Simulation summary

Al2Ti [Cmmm], jump of one host Ti atom into a neighboring Ti vacancy, 3.92 Å jump with fractional vector 1, 0, 0, with the a axis shorter than b by r2SCAN + a wind-force scattering model (remark: this method missed its lab check; its sign is often wrong in transition metals) -> wind effective valence times resistivity, K, with the current parallel to the atomic jump (negative sign for a wind force along the electron flow) -167 μΩ-cm
CuAl2 (copper dialuminide) [I4/mcm], vacancy-mediated Cu self-diffusion jump, hop length 4.24 Å, hop vector (-0.5, -0.5, 0) in units of the lattice vectors a, b, c by LAK + a wind-force scattering model (remark: the same calculation in r2SCAN missed its lab check; the jump passes through an intermediate minimum) -> wind effective valence times resistivity, K, with the current parallel to the atomic jump (negative sign for a wind force along the electron flow) -108 μΩ-cm
Ru (ruthenium metal) [P6_3/mmc], impurity-diffusion jump of one magnesium atom into a neighboring ruthenium vacancy, hop length 2.7 Å, hop vector (1, 1, 0) in units of the lattice vectors a, b, c by PBEsol + a wind-force scattering model (remark: the same calculation in r2SCAN missed its lab check; its sign is often wrong in transition metals) -> wind effective valence times resistivity, K, with the current parallel to the atomic jump (negative sign for a wind force along the electron flow) 35 μΩ-cm
W (tungsten) [Im-3m], impurity-diffusion jump of one platinum atom into a neighboring tungsten vacancy, hop length 2.74 Å, hop vector (0.5, 0.5, 0.5) in units of the lattice vectors a, b, c by RPBE + a wind-force scattering model (remark: the same calculation in r2SCAN missed its lab check; its sign is often wrong in transition metals) -> wind effective valence times resistivity, K, with the current parallel to the atomic jump (negative sign for a wind force along the electron flow) -301 μΩ-cm
Mo (molybdenum) [Im-3m], impurity-diffusion jump of one magnesium atom into a neighboring molybdenum vacancy, hop length 2.73 Å, hop vector (0.5, 0.5, 0.5) in units of the lattice vectors a, b, c by LAK + a wind-force scattering model (remark: the same calculation in r2SCAN missed its lab check; the calculated sign isn't robust; its sign is often wrong in transition metals) -> wind effective valence times resistivity, K, with the current parallel to the atomic jump (negative sign for a wind force along the electron flow) 15 μΩ-cm
Al3V (vanadium trialuminide) [I4/mmm], vacancy-mediated Al self-diffusion jump, diffusion step of 2.65 Å between crystallographically equivalent Al sites, Wyckoff position 4d, displacement -0.5, 0.5, 0 in lattice coordinates, Strukturbericht D0_22 by PBEsol + a wind-force scattering model (remark: the same calculation in r2SCAN missed its lab check; the scattering model may not suit this case; may be far off, as the crystal has few carriers; its sign is often wrong in transition metals) -> wind effective valence times resistivity, K, with the current parallel to the atomic jump (negative sign for a wind force along the electron flow) -119 μΩ-cm
PtSi (platinum silicide) [Pnma], vacancy-mediated Si self-diffusion jump, hop length 3.61 Å, hop vector (0, -1, 0) in units of the lattice vectors a, b, c by LAK + a wind-force scattering model (remark: the same calculation in r2SCAN missed its lab check; the crystal distorts easily, so it may depend on the cell; its sign is often wrong in transition metals) -> wind effective valence times resistivity, K, with the current parallel to the atomic jump (negative sign for a wind force along the electron flow) -162 μΩ-cm
Hf2Si [I4/mcm], jump of one host Hf atom into a neighboring Hf vacancy, 3.3 Å jump with fractional vector -0.31, 0, -0.5 by r2SCAN + a wind-force scattering model (remark: this method missed its lab check; its sign is often wrong in transition metals) -> wind effective valence times resistivity, K, with the current parallel to the atomic jump (negative sign for a wind force along the electron flow) -84 μΩ-cm, K (= ρ·Z_wind, j ∥ c, negative along the electron flow) 102 μΩ-cm, electron wind force coefficient K, ρZ*_wind, for I ⊥ c axis (negative if the atom is driven along the electron flow) -378 μΩ-cm
Au (gold) [Fm-3m], impurity-diffusion jump of one manganese atom into a neighboring gold vacancy, hop length 2.92 Å, hop vector (0, 0.5, 0.5) in units of the lattice vectors a, b, c by RPBE + a wind-force scattering model (remark: the same calculation in r2SCAN missed its lab check; the calculated sign isn't robust) -> wind effective valence times resistivity, K, with the current parallel to the atomic jump (negative sign for a wind force along the electron flow) -28 μΩ-cm
W5Si3 (pentatungsten trisilicide) [I4/mcm], vacancy-mediated Si self-diffusion jump, Si(4a) → Si(8h) jump, distance 3.79 Å, fractional displacement (0.33, -0.17, -0.25) by LAK + a wind-force scattering model (remark: the same calculation in r2SCAN missed its lab check; its sign is often wrong in transition metals) -> wind effective valence times resistivity, K, with the current parallel to the atomic jump (negative sign for a wind force along the electron flow) 91 μΩ-cm
HfSi (hafnium monosilicide) [Pnma], vacancy-mediated Hf self-diffusion jump, hop length 3.33 Å, hop vector (-0.35, 0.5, 0.25) in units of the lattice vectors a, b, c by LAK + a wind-force scattering model (remark: the same calculation in r2SCAN missed its lab check; its sign is often wrong in transition metals) -> wind effective valence times resistivity, K, with the current parallel to the atomic jump (negative sign for a wind force along the electron flow) -96 μΩ-cm
Ni2Al3 [P-3m1], jump of one host Al atom into a neighboring Al vacancy, 2.73 Å jump with fractional vector 0.33, 0.67, -0.3, from the 2d Al site to an equivalent one by RPBE + a wind-force scattering model (remark: the same calculation in r2SCAN missed its lab check; its sign is often wrong in transition metals) -> wind effective valence times resistivity, K, with the current parallel to the atomic jump (negative sign for a wind force along the electron flow) -133 μΩ-cm
Ta [Im-3m], jump of one solute Sn atom into a neighboring Ta vacancy, 2.86 Å jump with fractional vector 0.5, 0.5, 0.5 by r2SCAN + a wind-force scattering model (remark: this method missed its lab check; its sign is often wrong in transition metals) -> wind effective valence times resistivity, K, with the current parallel to the atomic jump (negative sign for a wind force along the electron flow) 98 μΩ-cm
ScSi (scandium monosilicide) [Cmcm], vacancy-mediated Sc self-diffusion jump, hop length 3.31 Å, hop vector (0, 0.28, -0.5) in units of the lattice vectors a, b, c by r2SCAN + a wind-force scattering model (remark: this method missed its lab check; its sign is often wrong in transition metals) -> wind effective valence times resistivity, K, with the current parallel to the atomic jump (negative sign for a wind force along the electron flow) -120 μΩ-cm, electron-wind force coefficient K, Z_wind × ρ, b-axis current (minus sign means driven along the electron flow) -213 μΩ-cm, K (= ρ·Z_wind, j ∥ c, negative along the electron flow) 91 μΩ-cm
AlRe2 [I4/mmm], vacancy-mediated Al self-diffusion jump, hop length 4.22 Å, hop vector (-1, 1, 0) in units of the lattice vectors a, b, c by r2SCAN + a wind-force scattering model (remark: this method missed its lab check; its sign is often wrong in transition metals) -> wind effective valence times resistivity, K, with the current parallel to the atomic jump (negative sign for a wind force along the electron flow) 48 μΩ-cm
Cu (copper) [Fm-3m], impurity-diffusion jump of one tungsten atom into a neighboring copper vacancy, hop length 2.53 Å, hop vector (0, 0.5, 0.5) in units of the lattice vectors a, b, c by LAK + a wind-force scattering model (remark: the same calculation in r2SCAN missed its lab check) -> wind effective valence times resistivity, K, with the current parallel to the atomic jump (negative sign for a wind force along the electron flow) -952 μΩ-cm
TiSi (titanium monosilicide) [Pnma], vacancy-mediated Ti self-diffusion jump, hop length 3.23 Å, hop vector (0.15, 0.5, 0.5) in units of the lattice vectors a, b, c by LAK + a wind-force scattering model (remark: the same calculation in r2SCAN missed its lab check; may be far off, as the crystal has few carriers; its sign is often wrong in transition metals) -> wind effective valence times resistivity, K, with the current parallel to the atomic jump (negative sign for a wind force along the electron flow) -138 μΩ-cm
YSi (yttrium monosilicide) [Cmcm], vacancy-mediated Si self-diffusion jump, hop length 4.28 Å, hop vector (-1, 0, 0) in units of the lattice vectors a, b, c by RPBE + a wind-force scattering model (remark: the same calculation in r2SCAN missed its lab check; not relaxed in its magnetic state; the calculated sign isn't robust; its sign is often wrong in transition metals) -> wind effective valence times resistivity, K, with the current parallel to the atomic jump (negative sign for a wind force along the electron flow) -20 μΩ-cm
CaSi2 (calcium disilicide) [R-3m], vacancy-mediated Si self-diffusion jump, Si(6c) → Si(6c) jump between equivalent sites, d = 3.87 Å, fractional displacement (0, 1, 0), site with nearest neighbor Si at 2.38 Å by PBEsol + a wind-force scattering model (remark: the same calculation in r2SCAN missed its lab check; may be far off, as the crystal has few carriers; may depend on the cell's size; the calculated sign isn't robust) -> wind effective valence times resistivity, K, with the current parallel to the atomic jump (negative sign for a wind force along the electron flow) 3 μΩ-cm
Nb (niobium metal) [Im-3m], impurity-diffusion jump of one tungsten atom into a neighboring niobium vacancy, hop length 2.86 Å, hop vector (0.5, 0.5, 0.5) in units of the lattice vectors a, b, c by LAK + a wind-force scattering model (remark: the same calculation in r2SCAN missed its lab check; its sign is often wrong in transition metals) -> wind effective valence times resistivity, K, with the current parallel to the atomic jump (negative sign for a wind force along the electron flow) 121 μΩ-cm
Mo3Al8 [C2/m], vacancy-mediated Mo self-diffusion jump, 3.63 Å hop between equivalent Mo 2a sites, jump vector (0, -1, 0) in fractional coordinates, β = 101° by RPBE + a wind-force scattering model (remark: the same calculation in r2SCAN missed its lab check; may be far off, as the crystal has few carriers; rough, as the atom's moment jumps along the path; rough, as its electronic state may switch along the path; not relaxed in its magnetic state; another atom leaves its site on the way; its sign is often wrong in transition metals) -> wind effective valence times resistivity, K, with the current parallel to the atomic jump (negative sign for a wind force along the electron flow) 2545 μΩ-cm
AlHf [Cmcm], vacancy-mediated Hf self-diffusion jump, hop length 4.27 Å, hop vector (0, 0, 1) in units of the lattice vectors a, b, c by LAK + a wind-force scattering model (remark: the same calculation in r2SCAN missed its lab check; another atom leaves its site on the way; its sign is often wrong in transition metals) -> wind effective valence times resistivity, K, with the current parallel to the atomic jump (negative sign for a wind force along the electron flow) -404 μΩ-cm
Al (aluminum) [Fm-3m], impurity-diffusion jump of one tantalum atom into a neighboring aluminum vacancy, hop length 2.83 Å, hop vector (0, 0.5, 0.5) in units of the lattice vectors a, b, c by PBEsol + a wind-force scattering model (remark: the same calculation in r2SCAN missed its lab check) -> wind effective valence times resistivity, K, with the current parallel to the atomic jump (negative sign for a wind force along the electron flow) -1141 μΩ-cm
HfSi2 (hafnium disilicide) [Cmcm], vacancy-mediated Hf self-diffusion jump, hop length 3.58 Å, hop vector (0, -0.21, -0.5) in units of the lattice vectors a, b, c by PBEsol + a wind-force scattering model (remark: the same calculation in r2SCAN missed its lab check; another atom leaves its site on the way; its sign is often wrong in transition metals) -> wind effective valence times resistivity, K, with the current parallel to the atomic jump (negative sign for a wind force along the electron flow) 59 μΩ-cm
TiSi2 (titanium disilicide) [Fddd], vacancy-mediated Ti self-diffusion jump, start-to-end distance 3.19 Å, jump vector (0.25, 0.25, -0.25) in units of the lattice vectors, with the short axis as a, the intermediate as b and the long axis as c by PBEsol + a wind-force scattering model (remark: the same calculation in r2SCAN missed its lab check; its sign is often wrong in transition metals) -> wind effective valence times resistivity, K, with the current parallel to the atomic jump (negative sign for a wind force along the electron flow) -391 μΩ-cm
MoSi2 (molybdenum disilicide) [I4/mmm], vacancy-mediated Si self-diffusion jump, hop length 2.58 Å, hop vector (0, 0, 0.33) in units of the lattice vectors a, b, c by RPBE + a wind-force scattering model (remark: the same calculation in r2SCAN missed its lab check; the scattering model may not suit this case; may be far off, as the crystal has few carriers; its sign is often wrong in transition metals) -> wind effective valence times resistivity, K, with the current parallel to the atomic jump (negative sign for a wind force along the electron flow) 32 μΩ-cm
Pd2Al3 [P-3m1], jump of one host Pd atom into a neighboring Pd vacancy, 4.22 Å jump with fractional vector 1, 1, 0 by RPBE + a wind-force scattering model (remark: the same calculation in r2SCAN missed its lab check; its sign is often wrong in transition metals; the jump passes through an intermediate minimum) -> wind effective valence times resistivity, K, with the current parallel to the atomic jump (negative sign for a wind force along the electron flow) -266 μΩ-cm
Rh2Si [Pnma], vacancy-mediated Rh self-diffusion jump, migration path of length 2.8 Å and fractional vector [-0.37, 0, 0.27], initial site Rh 4c with closest neighbor Si at 2.47 Å, final site Rh 4c with closest neighbor Si at 2.39 Å by PBEsol + a wind-force scattering model (remark: the same calculation in r2SCAN missed its lab check; its sign is often wrong in transition metals) -> wind effective valence times resistivity, K, with the current parallel to the atomic jump (negative sign for a wind force along the electron flow) -110 μΩ-cm
CuAl [C2/m], jump of one host Cu atom into a neighboring Cu vacancy, 2.54 Å jump with fractional vector 0.11, 0, -0.23, from the 2a Cu site to the 4i Cu site whose nearest neighbor is Al at 2.49 Å, cell with β = 125° by RPBE + a wind-force scattering model (remark: the same calculation in r2SCAN missed its lab check) -> wind effective valence times resistivity, K, with the current parallel to the atomic jump (negative sign for a wind force along the electron flow) -103 μΩ-cm
Ag (elemental silver) [Fm-3m], impurity-diffusion jump of one antimony atom into a neighboring silver vacancy, hop length 2.9 Å, hop vector (0, 0.5, 0.5) in units of the lattice vectors a, b, c by r2SCAN + a wind-force scattering model (remark: this method missed its lab check) -> wind effective valence times resistivity, K, with the current parallel to the atomic jump (negative sign for a wind force along the electron flow) -580 μΩ-cm
Al3Hf [I4/mmm], jump of one host Al atom into a neighboring Al vacancy, 2.77 Å jump with fractional vector -0.5, -0.5, 0, from the 4d Al site to an equivalent one, D022 structure by PBEsol + a wind-force scattering model (remark: the same calculation in r2SCAN missed its lab check; the scattering model may not suit this case; its sign is often wrong in transition metals) -> wind effective valence times resistivity, K, with the current parallel to the atomic jump (negative sign for a wind force along the electron flow) -75 μΩ-cm
Ir (iridium) [Fm-3m], impurity-diffusion jump of one niobium atom into a neighboring iridium vacancy, hop length 2.72 Å, hop vector (0, 0.5, 0.5) in units of the lattice vectors a, b, c by PBEsol + a wind-force scattering model (remark: the same calculation in r2SCAN missed its lab check; its sign is often wrong in transition metals) -> wind effective valence times resistivity, K, with the current parallel to the atomic jump (negative sign for a wind force along the electron flow) 134 μΩ-cm